Calculated properties

When ordered PbZr0.6Ti0.4O3 in No. 8 (+2% [100] uniaxial strain) is calculated with PET-OMAD-S (machine-learned potential), the E_strain is 1.095 meV per atom and the uniaxial tensile stress (negative in compression) is 1.173 GPa.
When O5SnW in No. 107 is calculated with GGA-PBE (remark: doubtful), the harmonic average of the effective mass of holes over crystal directions is 1.575 m0.
When ZnSnO3 in R32 is calculated with GGA-PBE (remark: doubtful), the harmonic average of the effective mass of holes over crystal directions is 1.760 m0.
We ran AM05 on AgFeInPd in No. 216 (P = 2 GPa) and found that its magnetization M is 0.79 μB/atom.